DFT results

Ti3VSi4 (Pm), at 15 GPa / PBEsol / density of states within about 0.2 eV of the Fermi level 0.488 states/eV per atom
alpha-LiGaO2 (R-3m) / LDA / formation energy -2.3 eV/atom
Ti3Nb3SnSb (R3) / PBEsol / density 7.807 g/cm³ / mean distance to the nearest neighbour 2.671 Å / lattice constant a 7.406 Å / lattice constant c 8.904 Å / mean distance from the Ti site to its 14 nearest neighbours 3.030 Å
W3MoO12 (P4mm), +1.6% biaxial strain in the (001) plane, other dimensions held / PET-OMat-S (machine-learned potential) / energy relative to the unstrained cell 11.79 meV/atom / mean in-plane stress, positive in tension 7.995 GPa
ordered InP0.5As0.5 (P-4m2), at 1 GPa / PBE / lowest optical phonon at the zone centre (negative if imaginary) 66.45 cm⁻¹
ZrVSiN (R3m) / LDA / density 5.931 g/cm³ / mean distance to the nearest neighbour 2.196 Å / lattice constant a 3.075 Å / lattice constant c 18.90 Å / mean distance from the V site to its 3 nearest neighbours 2.001 Å
cubic Na2MoO4, -1% equibiaxial strain in (001) / r2SCAN / lowest optical phonon at the zone centre (negative if imaginary) 121.3 cm⁻¹ / mean electronic relative permittivity 2.823 / long-wavelength refractive index (mean over directions) 1.680 / birefringence (extraordinary less ordinary index) 0.007; vs expt.: unstrained Na2MoO4 (Fd-3m): refractive index 1.714
Sn4PbSi3 (Pmm2) / PW91 / theoretical band gap 0.0 eV
tetragonal AgI (P4/nmm) / PBE+D3(BJ)+SOC / theoretical band gap 0.9 eV; vs expt.: AgI (phase not stated): band gap 2.8 eV (298 K)
Ge3ZrSn2O9 (P-3m1) / LDA / theoretical smallest direct gap 2.018 eV
ordered ZnS0.8Te0.2 (I-4m2), -1.5% equibiaxial strain in (001) / Stillinger-Weber (force field) / volume 21 Å³/atom
PbS (Fm-3m), lattice fixed to that of BaS / HSE06@PBE / theoretical smallest direct gap 1.435 eV; vs expt.: unstrained PbS (rocksalt, Fm-3m): smallest direct gap 0.41 eV (300 K, direct)
Si2CGe (Pmn21) / PBE / density of states within about 0.2 eV of the Fermi level 0.108 states/eV per atom
BN, free-standing 2D crystal / HSE06@PBE / ionization energy 6.6 eV
ScAl5N6 (P3m1) / MACE-MPA-0 (machine-learned potential) / volume 11 Å³/atom
ordered Ba0.5Ca0.5TiO3 (Amm2), +2% (001) biaxial strain, out-of-plane dimension fixed / PBE / mean electron effective mass 0.92 m_e